Calculated properties

According to HSE, Pb₃Li₁₄Cs₂O₁₄ in Immm has an optical permittivity ε_opt of 3.47, an index of refraction of 1.86, a birefringence magnitude of 0.070, a normal-incidence reflectivity from ε∞ of 0.091 and an optical polarizability of 40.8 Å³ per formula unit.
According to r²SCAN, Zn₄B₆O₁₂Te in I-43m has a Raman shift of the strongest line of 194 cm^-1, a strongest Raman peak area as % of total spectral area of 27, a scattering efficiency of the strongest Raman-active phonon of 21 ×10⁻⁹ per cm per sr, a Raman scattering efficiency dS/dΩ summed over all modes of 78 ×10⁻⁹ per cm per sr and an average ion-clamped dielectric constant of 3.50.
According to r²SCAN, ordered BaZr₀.₇₅Ti₀.₂₅O₃ in P4/mmm (remark: has imaginary modes) has a most imaginary phonon frequency of -324 cm^-1, a maximum phonon wavenumber of 819 cm^-1 and an ωLO,max at Γ of 730 cm^-1.
According to r²SCAN, Li₈N₂Se in I4₁md has a heat of formation of -0.72 eV per atom.
According to HSE06 + SOC, valence-band holes in SnBeN₂ in Pna2₁ has a thermopower at 900 K for a doping level of 1e+18 cm⁻³ of 721 uV/K, a thermopower at 900 K for a doping level of 1e+19 cm⁻³ of 524 uV/K, a thermopower at 900 K for a doping level of 1e+20 cm⁻³ of 332 uV/K and a thermopower at 900 K for a doping level of 1e+21 cm⁻³ of 166 uV/K.
At the r²SCAN level, BaAsF5 in Pbcm shows a single-axis rms displacement u_rms (Ba, 0 K) of 0.039 angstrom, a single-axis rms displacement u_rms (As, 0 K) of 0.044 angstrom and a single-axis rms displacement u_rms (F, 0 K) of 0.074 angstrom.
At the r²SCAN level, ferroelectric strontium bismuth niobate (remark: signs depend on the cell's orientation) shows a r33^el of 1.60 pm/V, a r23^el of 0.74 pm/V, a r42^el of 0.75 pm/V, a r51^el of 0.31 pm/V and a r13^el of 0.31 pm/V.
According to r2SCAN+rVV10, FeTa2S6 in Cm (at 600 K) has a median mean free path of heat carriers of 76 nm, a median speed of heat-carrying phonons of 2.9 km s⁻¹ and a median τ of heat-carrying phonons of 21 ps.
At the r²SCAN level, ζ-V2O5 in C2/m (at 600 K) shows a median mean free path of heat carriers of 9.6 nm, a median speed of heat-carrying phonons of 3.1 km s⁻¹ and a median τ of heat-carrying phonons of 2.7 ps.
At the r²SCAN level, VSbO4 in P21/c shows a phonon free energy Fph(50 K) of 75 meV per atom, a phonon free energy Fph(100 K) of 74 meV per atom, a phonon free energy Fph(200 K) of 68 meV per atom, a phonon free energy Fph(298 K) of 55 meV per atom, a phonon free energy Fph(600 K) of -18 meV per atom and a phonon free energy Fph(1000 K) of -169 meV per atom.
According to r2SCAN + SOC, valence-band holes in Bi₂Ag₄O₅ in Pnna has a thermopower at 600 K for a doping level of 1e+18 cm⁻³ of 766 uV/K, a thermopower at 600 K for a doping level of 1e+19 cm⁻³ of 568 uV/K, a thermopower at 600 K for a doping level of 1e+20 cm⁻³ of 370 uV/K and a thermopower at 600 K for a doping level of 1e+21 cm⁻³ of 175 uV/K.
At the r2SCAN + SOC level, holes in AgPdAuF6 in P42nm (remark: The undoped crystal's own electrons and holes change the coefficient by 10 μV/K or more up to 10¹⁸ per cm³ at 300 K, up to 10²⁰ at 600 K and up to 10²¹ at 900 K, and the second set's often at heavier doping and lower temperature too. Those values, of which some even have their sign reversed, hang on the gap, and on giving electrons and holes the same relaxation time. r2SCAN usually makes a gap too narrow. HSE06 gives these bands a gap of 1.04 eV; The holes are so heavy that they may hop rather than move in bands, which the calculation assumes) shows a maximum power factor divided by relaxation time at room temperature of 10 ×10¹⁰ W/(m K² s), a maximum power factor divided by relaxation time at 600 K of 11 ×10¹⁰ W/(m K² s) and a maximum power factor divided by relaxation time at 900 K of 8.9 ×10¹⁰ W/(m K² s).